DFT results

Ru2Al3 (I4/mmm), Os2Al3-type structure, in shear on (001) along [010], other stresses relaxed; r2SCAN meta-GGA; Ru-Al bond length (most elongated bond of this type) under a shear strain of 17.5%: 2.949 angstrom; Ru-Al bond length (most elongated bond of this type) under a shear strain of 21%: 3.043 angstrom; Ru-Al bond length (most elongated bond of this type) under a shear strain of 22.9%: 3.100 angstrom; Ru-Al bond length (most elongated bond of this type) under a shear strain of 24.5%: 3.147 angstrom; Ru-Al bond length (most elongated bond of this type) under a shear strain of 26.2%: 3.207 angstrom; Ru-Al bond length (most elongated bond of this type) under a shear strain of 28%: 3.278 angstrom